DFT results

When Pt<sub>8</sub>H (space group F-43m) (no spin) is calculated with DFT-r2SCAN, the computed band gap is 0.0 eV. We ran r²SCAN+U on LiLa2FeO6 (space group R-3) and found that its computed band gap is 1.7 eV.